{"compound": "hydroxylated wurtzite ZnO(0001), with 5.6 bridging OH per nm²", "system": "band of the torsion of OH bonded to Zn (one mode per cell) at the reacting site after the step O-H* + HfCl4 → O-HfCl3* + HCl, 1.1 nm² cell", "method": "r2SCAN+rVV10", "remark": "the slab has an unscreened polarization field; the product may have lower forms; less sure, as it couples to atoms that were held", "proportion of the band due to the named motion [%]": 74}
{"compound": "(0001) surface of β-Si3N4 bearing 6.0 NH2 and 6.0 NH per square nanometer", "system": "band of the rock of NH2 bonded to Si (mixed with the bend of CH bonded to two C and Ru; 2 modes per cell) at the reacting site after the step N-H* + RuCp2 → N-Ru(C5H5)* + CpH, slab model with a cell area of 1.5 nm²", "method": "r2SCAN+rVV10", "remark": "the product may have lower forms", "proportion of the band due to the named motion [%]": 63}
{"compound": "pristine Ge(001)(2×1)", "system": "band of the wag of SiH2 bonded to C and Ge (mixed with the rock of CH3 bonded to Si; Si-C stretch of CH3 bonded to Si; one mode per cell) at the reacting site after the step SiH3CH3(g) → SiH2CH3* + H* (at the two atoms of one dimer (bare Ge and bare Ge)), slab model with a cell area of 2.6 nm²", "method": "r2SCAN+rVV10", "remark": "the product may have lower forms", "proportion of the band due to the named motion [%]": 44}
{"compound": "uncovered AlAs(110) surface", "system": "band of the skeletal bend at C bonded to As and three C (mixed with the rock of CH3 bonded to C; the lower in wavenumber of 2 such; 2 modes per cell) at the reacting site after the step AsH2C(CH3)3(g) → AsHC(CH3)3* + H* (at two bonded surface atoms (bare Al and bare As)), slab model with a cell area of 1.4 nm²", "method": "r2SCAN+rVV10", "remark": "the product may have lower forms", "proportion of the band due to the named motion [%]": 64}
{"compound": "α-Al2O3(0001) (hydroxylated, bridging OH: 15.3 nm⁻²)", "system": "band of the Al-O stretch of OH bonded to two Al and Hf (mixed with the Al-O stretch of OH bonded to two Al; one mode per cell) at the reacting site after the step O-H* + O-Hf(OH)3* → (O)2Hf(OH)2* + H2O (earlier: HfCl4 binds at O-H and loses Cl as HCl, then H2O replaces the grafted group's Cl with OH, releasing HCl (three times)), slab model with a cell area of 1.4 nm²", "method": "r2SCAN+rVV10", "remark": "the product may have lower forms; less sure, as it couples to atoms that were held", "proportion of the band due to the named motion [%]": 54}
{"compound": "bare Ru(0001) surface", "system": "band of the bend of CH bonded to two C and Ru (mixed with the C-C stretch of CH bonded to two C and Ru; the highest in wavenumber of 6 such; 2 modes per cell) at the reacting site before the step C5H5* + H* → CpH (earlier: CpH dissociates at a bond to H), slab model with a cell area of 1.0 nm²", "method": "r2SCAN+rVV10", "proportion of the band due to the named motion [%]": 55}
{"compound": "(OH + H)/AlN(10-10) at full coverage (one OH atop each surface Al, one H atop each surface N)", "system": "band of the rock of CH3 bonded to N (the highest in wavenumber of 3 such; 3 modes per cell) at the reacting site after the step O-H* + Hf(NMe2)4 → O-Hf(NMe2)3* + HNMe2, slab model with a cell area of 0.9 nm²", "method": "r2SCAN+rVV10", "remark": "noisy force constants; the product may have lower forms", "proportion of the band due to the named motion [%]": 70}
{"compound": "pristine Si(001)(2×1)", "system": "band of the rock of SiH3 bonded to C (mixed with the bend of SiH bonded to C and two Si; the higher in wavenumber of 2 such; one mode per cell) at the reacting site after the step SiH4(g) → SiH3* + H* (at the two atoms of one dimer (bare Si and bare C)), slab model with a cell area of 2.4 nm²", "method": "r2SCAN+rVV10", "remark": "the structure has an imaginary mode, so may not be a minimum; the product may have lower forms", "proportion of the band due to the named motion [%]": 42}
{"compound": "diamond C(111):H surface (one H per top-layer C)", "system": "band of the rock of CH3 bonded to N (mixed with the antisymmetric Hf-N stretch of N bonded to two C and Hf; the 4th highest in wavenumber of 4 such; 3 modes per cell) at the reacting site after the step C-H* + Hf(NMe2)4 → C-Hf(NMe2)3* + HNMe2, slab model with a cell area of 0.9 nm²", "method": "r2SCAN+rVV10", "remark": "the product may have lower forms", "proportion of the band due to the named motion [%]": 42}
{"compound": "amorphous SiO2 surface carrying 4.1 × 10¹⁴ OH/cm²", "system": "band of the bend of OH bonded to Si (mixed with the antisymmetric Si-O stretch of OH bonded to Si; the 2nd highest in wavenumber of 3 such; one mode per cell) at the reacting site after the step (O)2Hf(NEtMe)2* + H2O → (O)2Hf(NEtMe)(OH)* + HNEtMe (earlier: Hf(NEtMe)4 binds at O-H and loses NEtMe as HNEtMe, then the grafted group loses NEtMe as HNEtMe to another O-H), slab model with a cell area of 1.5 nm²", "method": "r2SCAN+rVV10", "remark": "one small patch, and a learned potential made the glass; the product may have lower forms", "proportion of the band due to the named motion [%]": 59}
{"compound": "hydroxylated m-HfO2(001) surface at a bridging OH coverage of 7.6 nm⁻²", "system": "band of the antisymmetric Hf-O stretch of O bonded to three Hf (the 3rd highest in wavenumber of 3 such; one mode per cell) at the reacting site before the step O-H* + (O)2HfCl2* → (O)3HfCl* + HCl (earlier: HfCl4 binds at O-H and loses Cl as HCl, then the grafted group loses Cl as HCl to another O-H; one surface proton had also moved), slab model with a cell area of 1.1 nm²", "method": "r2SCAN+rVV10", "remark": "less sure, as it couples to atoms that were held", "proportion of the band due to the named motion [%]": 79}
{"compound": "bare Mo(110) surface", "system": "band of the skeletal bend at C bonded to three C and Ru (the 3rd highest in wavenumber of 3 such; 2 modes per cell) at the reacting site after the step Ru(dmbd)(CO)3 → Ru(dmbd)(CO)2* + CO* (dmbd = 2,3-dimethylbutadiene), slab model with a cell area of 1.1 nm²", "method": "r2SCAN+rVV10", "remark": "the product may have lower forms", "proportion of the band due to the named motion [%]": 35}
{"compound": "hydroxylated monoclinic ZrO2(001), with 7.5 bridging OH per nm²", "system": "band of the rock of CH3 bonded to Si (the highest in wavenumber of 3 such; 3 modes per cell) at the reacting site after the step O-H* + SiMe3(NMe2) → O-SiMe3* + HNMe2, 1.1 nm² cell", "method": "r2SCAN+rVV10", "remark": "the product may have lower forms", "proportion of the band due to the named motion [%]": 69}
{"compound": "bare Rh(111) surface", "system": "band of the wag of CH2 bonded to C and Rh (mixed with the rock of CH3 bonded to C; one mode per cell) at the reacting site after the step ZnEt2 → ZnEt* + Et*, slab model with a cell area of 1.0 nm²", "method": "r2SCAN+rVV10", "remark": "the product may have lower forms", "proportion of the band due to the named motion [%]": 51}
{"compound": "p(2×2)-O on Ir(111) at a quarter monolayer in fcc hollows", "system": "band of the umbrella of CH3 bonded to C (mixed with the C-C stretch of CH bonded to two C and Ru; bend of CH bonded to two C and Ru; one mode per cell) at the reacting site after the step Ru(EtCp)2 → C14H17Ru* + H* (Ru(EtCp)2 dissociates at a C-H bond of an ethyl's CH3), slab model with a cell area of 1.0 nm²", "method": "r2SCAN+rVV10", "remark": "the product may have lower forms", "proportion of the band due to the named motion [%]": 52}